crystal	case	functional	remark	oxygen 1s ionisation energy referred to the adsorbate-free surface's vacuum level after calibration against a single measured line [eV]	O 1s relative binding energy (substrate line set to zero) [eV]
amorphous SiO2 with 4.1 OH per nm²	surface O atom (bonded to H and Si, and to Al of the adsorbate; donating an H bond to O; 0.1 Å below the adsorbate-free surface's top heavy atom) beside intact adsorbed AlMe2Cl, coverage 0.69 per nm²	HSE06 ΔSCF on r2SCAN+rVV10 geometries	its lab check passed, but had no case like this; one small patch, and a learned potential made the glass; the surface is metastable, as it has a lower form	538.96	0.79